PBEsol+DMFT run on trigonal ZnMnPb2O2SeS [P3m1] finished: highest long-lived on-site d-electron moment in the paramagnetic (PM) phase = 4.784 Bohr magnetons, largest instantaneous d-shell magnetic moment = 4.807 Bohr magnetons
PBEsol+DMFT run on Cr3Al4 [I4/mmm], -1.6% biaxial strain in the (001) plane finished: highest long-lived on-site d-electron moment in the paramagnetic (PM) phase = 1.852 Bohr magnetons, largest instantaneous d-shell magnetic moment = 2.583 Bohr magnetons
PBEsol+DMFT run on tetragonal In2CoS4 [I-4] finished: highest long-lived on-site d-electron moment in the paramagnetic (PM) phase = 2.705 Bohr magnetons, largest instantaneous d-shell magnetic moment = 2.772 Bohr magnetons
PBEsol+DMFT run on orthorhombic Al2RuCuCo4 [Cmmm] finished: highest long-lived on-site d-electron moment in the paramagnetic (PM) phase = 0.460 Bohr magnetons, largest instantaneous d-shell magnetic moment = 1.521 Bohr magnetons, quasiparticle mass enhancement = 1.734